Computed values

compound & symmetry & functional & remark & net magnetic moment [μB per atom] \\
\hline
Mg7Ga8GeSe12S8 & P3m1 & HSE06+D3 & - & 0.00 \\
AsHSrZn & P4/nmm, #129 & r2SCAN & - & 0.00 \\
Li₂Rb₂SSe & P4mm, #99 & r²SCAN+rVV10 & - & 0.00 \\
LiCuCdSiSe2S2 & Pc & r²SCAN+rVV10 & - & 0.00 \\
GaGe₄Nb₅Rh₅ & I4̄, #82 & r2SCAN & - & 0.00 \\
B₂CsSi & I4/mmm, #139 & r²SCAN+rVV10 & - & 0.00 \\
BaCr₁₂Nb₁₆Si₈V₉ & P6̄m2, #187 & r2SCAN & - & 0.01 \\
Co₂Hf₃Sc & Fd3̄m, #227 & BEEF-vdW & - & 0.00 \\
B₅Hf₂PbZr & Cmcm, #63 & r2SCAN & - & 0.00 \\
Bi₃GaMo₂O₁₂ & P4̄, #81 & r2SCAN & - & 0.00 \\
Ba₂BiInO₆ & Fm3̄m, #225 & r²SCANh & - & 0.00 \\
CaMgSe₂ & R3̄m, #166 & r2SCAN & - & 0.00 \\
Bi₂Cs₂O₁₂RbTa₃ & C2/m, #12 & r²SCAN+rVV10 & - & 0.00 \\
Hg₂Mg₄Rh₅ & P4/mmm, #123 & r2SCAN & - & 0.00 \\
C₄N₄S₃ & Pbcn, #60 & r²SCAN+rVV10 & - & 0.00 \\
O₁₂Sr₇Ta₂ & R32, #155 & r2SCAN & - & 0.00 \\
V8CoAl & P4/mmm & r2SCAN & - & 0.00 \\
LiMo₁₆NbO₅₆Zn₆ & P1, #1 & r2SCAN & the magnetic order is undecided & 0.03 \\
PtBiSb & P3m1 & r²SCAN+D4 & - & 0.00 \\
Hg₆N₈Zr₁₃ & P3̄m1, #164 & PBEsol & - & 0.00 \\
HfTiNbSnB5 & Cmcm & r2SCAN & - & 0.00 \\
Bi₇ILa₇NaO₃₂ & P2, #3 & r2SCAN & - & 0.00 \\
As₂InO₆ & R3c, #161 & HSE06 & - & 0.00 \\
CaCuP & P6₃/mmc, #194 & r2SCAN & - & 0.00 \\